Calculated properties

When the reaction Ir(C2H4)2(acac)* → Ir(CH3C(O)CC(CH3)O)(C2H4)2* + H* on Ir(111) precovered with 5.6 NH per nm² (1.61 nm² cell, acac: acetylacetonate) is calculated with rev-vdW-DF2 (remark: the layer has a lower arrangement that the search missed; the layer rearranges into a higher form than its reference, and a lower one may exist; the search may have missed a lower arrangement of the layer), the stretched C-H bond length in the TS geometry (bond breaking) is 1.51 angstrom, the rigid-slab imaginary frequency at the first-order saddle point, given as a positive number is 751 1/cm, the net adsorbate charge at the transition state from Bader analysis is -0.56 e and the zero-point vibrational energy correction to the forward reaction barrier is -0.23 eV.

When the reaction Rh(acac)(CO)<sub>2</sub>* → Rh(CH<sub>3</sub>C(O)CHC(CH<sub>2</sub>)O)(CO)<sub>2</sub>* + H* on Rh(211) precovered with 11.2 B per nm² (1.78 nm² cell, acac: acetylacetonate) is calculated with rev-vdW-DF2, the stretched C-H bond length in the TS geometry (bond breaking) is 1.49 angstrom, the rigid-slab imaginary frequency at the first-order saddle point, given as a positive number is 878 1/cm, the net adsorbate charge at the transition state from Bader analysis is -0.42 e and the zero-point vibrational energy correction to the forward reaction barrier is -0.16 eV.

When the reaction Ru(tmm)(CO)3* → Ru(CH2C(CH)CH2)(CO)3* + H* on Al-terminated RuAl(100) precovered with 6.2 CH3 per nm² (1.61 nm² cell, tmm: trimethylenemethane) is calculated with rev-vdW-DF2 (remark: the barrier may be too high, as the path starts above the reactants' lowest state; the barrier may be too low, as DFT didn't follow the whole path), the stretched C-H bond length in the TS geometry (bond breaking) is 1.75 angstrom, the rigid-slab imaginary frequency at the first-order saddle point, given as a positive number is 790 1/cm, the net adsorbate charge at the transition state from Bader analysis is -1.35 e and the zero-point vibrational energy correction to the forward reaction barrier is -0.22 eV.

We ran rev-vdW-DF2 on the loss of one H atom from adsorbed Ru(CH<sub>2</sub>CHCHCH<sub>2</sub>)(CO)<sub>3</sub> to the Ru(0001) surface, leaving Ru(CH<sub>2</sub>CHCHCH)(CO)<sub>3</sub>* and H*, at an oxygen precoverage of 10.1 atoms per nm² (1.59 nm² surface supercell) and found that its stretched C-H bond length in the TS geometry (bond breaking) is 1.59 angstrom, its rigid-slab imaginary frequency at the first-order saddle point, given as a positive number is 842 1/cm, its net adsorbate charge at the transition state from Bader analysis is -0.29 e and its zero-point vibrational energy correction to the forward reaction barrier is -0.15 eV.

When the reaction Co(tmeda)Cl2* → Co(CH3N(CH3)CH2CHN(CH3)CH3)Cl2* + H* on Si-terminated CoSi2(111) precovered with 6.1 I per nm² (1.49 nm² cell, tmeda: tetramethylethylenediamine) is calculated with rev-vdW-DF2 (remark: the barrier may be too high, as the path starts above the reactants' lowest state; the layer rearranges into a higher form than its reference, and a lower one may exist; the search may have missed a lower arrangement of the layer), the stretched C-H bond length in the TS geometry (bond breaking) is 1.69 angstrom, the rigid-slab imaginary frequency at the first-order saddle point, given as a positive number is 891 1/cm, the net adsorbate charge at the transition state from Bader analysis is -0.18 e and the zero-point vibrational energy correction to the forward reaction barrier is -0.20 eV.

We ran rev-vdW-DF2 on the surface reaction CH<sub>3</sub>CHCH<sub>3</sub>* → CH<sub>3</sub>CCH<sub>3</sub>* + H* over θ-CuAl<sub>2</sub>(101) (Al/Cu termination) and found that its stretched C-H bond length in the TS geometry (bond breaking) is 1.92 angstrom, its rigid-slab imaginary frequency at the first-order saddle point, given as a positive number is 851 1/cm, its net adsorbate charge at the transition state from Bader analysis is -0.96 e and its zero-point vibrational energy correction to the forward reaction barrier is -0.16 eV.

We ran rev-vdW-DF2 on the reaction Ti(C6H6)2* → Ti(cyclo[CCHCHCHCHCH])(C6H6)* + H* on Si-terminated C54-TiSi2(111) precovered with 3.9 N(CH3)2 per nm² (1.82 nm² surface supercell) (remark: the surface itself rearranges; the layer rearranges into a higher form than its reference, and a lower one may exist; the search may have missed a lower arrangement of the layer) and found that its stretched C-H bond length in the TS geometry (bond breaking) is 1.48 angstrom, its rigid-slab imaginary frequency at the first-order saddle point, given as a positive number is 880 1/cm, its net adsorbate charge at the transition state from Bader analysis is -0.55 e and its zero-point vibrational energy correction to the forward reaction barrier is -0.11 eV.